Calculated properties

| Crystal | Space group | System | Method | Remark | Result | lab value |
|---|---|---|---|---|---|---|
| monoclinic Pd3Si4 | C2/m | - | SevenNet-l3i5 (machine-learned potential) | - | mean atomic volume 16 Å3/atom | - |
| trigonal Cd6S2SeTe3 | P3m1 | -1.6% biaxial strain in the (10-10) plane | SOGGA11 | - | mean atomic volume 33 Å3/atom | - |
| tetragonal CaAgTeF | P4/nmm | -0.5% uniaxial strain along [001] | DFT-PBEsol | - | strain energy per atom 0.079 meV per atom; longitudinal stress in uniaxial tension (+) or compression (−) -0.243 GPa | - |
| tetragonal Sr2PdCd | P4/mmm | - | DFT-PBEsol | - | density of states within about 0.2 eV of the Fermi energy 0.584 states/eV per atom | - |
| tetragonal CrPt5P | P4/mmm | spins up-up-down | LDA (VWN) | - | net spin moment 0.1 μ_B/atom | - |
| tetragonal TaPd | P4/mmm | - | DFT (r2SCAN) | - | a-axis lattice constant 2.798 angstrom; lattice parameter c 4.099 angstrom; crystal density 14.87 g cm⁻³; average distance from each atom to its closest neighbor 2.798 angstrom | - |
| monoclinic Y4STe5 | C2/m | - | MACE-MPA-0 (machine-learned potential) | - | bulk modulus K 30 GPa | - |
| tetragonal ThCr2Ge2 | I4/mmm | at 2.5 GPa | DFT-PBEsol | - | a-axis lattice constant 4.065 angstrom; lattice parameter c 10.54 angstrom; crystal density 9.174 g cm⁻³; average distance from each atom to its closest neighbor 2.591 angstrom; minimum first-shell coordination distance d_min of Cr 2.454 angstrom; longest Cr–neighbour distance in the first coordination sphere 2.454 angstrom | ThCr2Ge2 (ThCr2Si2 type, I4/mmm) at ambient pressure: a = 4.11, c = 10.83 Å |
| tetragonal CaAgF4 | I4/mcm | - | OFR2 | doubtful: it includes the strain energy of another functional's geometry | formation energy -2.5 eV atom⁻¹ | - |
| rhombohedral BaCaPCl | R3m | - | DFT (r2SCAN) | - | crystal density 3.329 g cm⁻³; average distance from each atom to its closest neighbor 3.017 angstrom; a-axis lattice constant 4.418 angstrom; lattice parameter c 21.59 angstrom; mean distance between the calcium site and the 6 closest atoms 3.034 angstrom | - |
| monoclinic InAl2GaP3As | Pm | - | WC | - | theoretical E_g 1.3 eV | - |
| orthorhombic TaNbN2 | Imm2 | +1.6% biaxial strain in the (001) plane | DFT (r2SCAN) | - | density of states within about 0.2 eV of the Fermi energy 0.037 states/eV per atom; strain energy per atom 12.83 meV per atom; direction-averaged in-plane stress σ_ip (positive for tension) 11.87 GPa | - |
| PdSi2 | Pnnm | - | DFT (LDA) | - | mean atomic volume 15 Å3/atom | - |
| rhombohedral VCrO2 | R-3m | on the lattice of VMoO2 | DFT (r2SCAN) | - | net spin moment 1.2 μ_B/atom | - |
| tetragonal CoCuO4 | I41md | - | PBEsol+SOC | - | density of states within about 0.4 eV of the Fermi energy 0.696 states/eV per atom; highest spin moment of any atom 0.889 μB; largest single-atom μ_orb (magnitude) 0.028 μB | - |
| tetragonal La4Ag3Au | P4/mmm | at 1 GPa | LAK | - | density of states within about 0.2 eV of the Fermi energy 0.960 states/eV per atom | - |